Computed values

Calculations on Li2HgSiSe4 (I-42m) with r2SCAN meta-GGA yield a hole mass (harmonic mean over directions) of 1.315 m_e.

With optB88-vdW, we obtain for SrPbMgO2ICl (Cm) a hole mass (harmonic mean over directions) of 1.130 m_e.

With DFT (PBEsol), we obtain for SnGe2SiSe8 (P-4) a hole mass (harmonic mean over directions) of 0.424 m_e, a shear modulus (Hill average) of 10.86 GPa, a Young's modulus (Hill average) of 27.07 GPa, an elastic constant C11 of 33.04 GPa and an elastic constant C12 of -0.06 GPa.

Calculations on Fr2YInI6 (Fm-3m) with DFT (PBEsol) yield a hole mass (harmonic mean over directions) of 0.435 m_e.

Calculations on NaMg2InSe4 (I-42m) with r2SCAN meta-GGA yield a hole mass (harmonic mean over directions) of 0.647 m_e.

Calculations on Ra2ZrTiO6 (Fm-3m) with PBEsol+U (remark: doubtful) yield a hole mass (harmonic mean over directions) of 1.297 m_e.

With DFT (PBEsol), we obtain for Rb2ZrCl2Br4 (C2/m) (remark: doubtful) a hole mass (harmonic mean over directions) of 1.678 m_e.

Calculations on half-Heusler LiCaP with r2SCAN meta-GGA (remark: doubtful) yield a hole mass (harmonic mean over directions) of 2.250 m_e.

Calculations on Mg2AlNbO6 (Fm-3m) with N12-SX (remark: doubtful) yield a hole mass (harmonic mean over directions) of 1.369 m_e.

With r²SCAN-L, we obtain for SrCaPb2TeSeS2 (Pm) a hole mass (harmonic mean over directions) of 0.424 m_e and an energy of mixing from SrCaPb2TeS3 and SrCaPb2TeSe3 in the Pm structure of -8.929 meV/atom.

Calculations on LiIrSSe (R3m) with r2SCAN meta-GGA yield a hole mass (harmonic mean over directions) of 1.047 m_e.

Calculations on SnTi2S6 (C2/m) with rVV10 (remark: doubtful) yield a hole mass (harmonic mean over directions) of 0.759 m_e.

Calculations on LuScSe2O6F2 (Pm) with DFT (PBEsol) yield a hole mass (harmonic mean over directions) of 1.898 m_e and a highest zone-centre vibration of the computed cell of 850.2 cm⁻¹.

Calculations on K2BiOF5 (I4mm) with r2SCAN meta-GGA (remark: doubtful: two programs disagree under PBEsol) yield a hole mass (harmonic mean over directions) of 4.935 m_e.

Calculations on YAgSe2 (C2/m) with WC yield a hole mass (harmonic mean over directions) of 0.337 m_e.

Calculations on ZnTiN2 (I-42d) with WC yield a hole mass (harmonic mean over directions) of 0.938 m_e.

Calculations on K2HgSiS4 (I-42m) with MS1 yield a hole mass (harmonic mean over directions) of 1.683 m_e.

Calculations on Be2Hg2STe3 (Pmm2) with r2SCAN meta-GGA yield a hole mass (harmonic mean over directions) of 0.183 m_e.

With DFT (PBEsol), we obtain for Pb3MgSnTe5 (R3m) a hole mass (harmonic mean over directions) of 0.110 m_e.

Calculations on Sr2CuPdCl8 (Fmmm) with r2SCAN meta-GGA (remark: not the ground state; doubtful) yield a hole mass (harmonic mean over directions) of 5.339 m_e.

With HSE06 hybrid DFT, we obtain for PbZn3Se2Te2 (Cm) a hole mass (harmonic mean over directions) of 0.629 m_e.

Calculations on half-Heusler NbIrGe (F-43m) with optB88-vdW (remark: doubtful) yield a hole mass (harmonic mean over directions) of 0.381 m_e.

Calculations on Mg2ZnCdS4 (I-4) with r2SCAN meta-GGA yield a hole mass (harmonic mean over directions) of 0.577 m_e, a highest zone-centre vibration of the computed cell of 360.4 cm⁻¹ and an energy of mixing from MgZnS2 and MgCdS2 in the I-42d structure of 4.101 meV/atom.

With DFT (PBEsol), we obtain for RbKPdBr4 (Pmmm) (remark: doubtful) a hole mass (harmonic mean over directions) of 2.964 m_e.